Simulation summary

La7Sc8ThO24 in Pm, neutral O vacancy by r2SCAN → total magnetic moment change ΔM upon vacancy formation 0.72 μB
ScIn2GaO6 in Pna21 by r2SCAN → Eb (hydrogenic donor) 22.2 meV, aB* of a hydrogen-like donor 20.8 Å, static permittivity εs in the screened Coulomb potential of a point charge 15.5
Hf3Pd6In in P4/mmm by r2SCAN → net magnetic moment μ 0.00 μ_B/atom
YIn(CN2)2 in Pbcn by r2SCAN → crystal density 3.51 g cm⁻³, E_hull (compound itself excluded from the hull) 97 meV atom⁻¹, E_coh per atom 5.68 eV per atom
MgSnO3 in R3c by r2SCAN → computed direct band gap 3.29 eV
CuHgI3 in C2221 by HSE06 → computed direct band gap 1.81 eV
Ba4CaZnSe2O12 in R-3m by r2SCAN → net magnetic moment μ 0.00 μ_B/atom
Li2SrBr4(110) slab in Imma by r2SCAN → surface energy σ 0.17 J m⁻²
MnPd8Cu2(51-1) slab in C2/m by r2SCAN (remark: on (51−1), S next to Mn and Pd, H to Pd) → activation barrier Ea for H2S(ads) dissociation calculated with the r2SCAN functional 0.18 eV, ETS for H2S dissociation in r2SCAN -0.64 eV
HgZn11Ga4S16Cl4(001) slab in P-4 by r²SCAN+rVV10 → ionisation energy I at the semilocal level 8.22 eV, electron affinity χ from a semilocal functional 6.19 eV
Sr2CaF6 in P3112 by r²SCAN+rVV10 → shear modulus μ 38 GPa, elastic modulus 98 GPa
Rb3LiZn2Mo4O16 in I-42d by r2SCAN → incompressibility 29 GPa
LiLa3Mg2Ag3As6 in P31m by r2SCAN → cell volume per atom 23.6 Å³/atom
BaTi3N4 in P4/nmm by r2SCAN → computed E_gap 0.00 eV
HfZr4Ti2TcSe16 in C2/m by r²SCAN+rVV10 (remark: the magnetic order is undecided) → net magnetic moment μ 0.12 μ_B/atom
ScGa3Al2 in P4/mmm by r2SCAN → crystal density 5.08 g cm⁻³, E_hull (compound itself excluded from the hull) 75 meV atom⁻¹, E_coh per atom 3.55 eV per atom, density of states at the Fermi energy 0.41 per eV per atom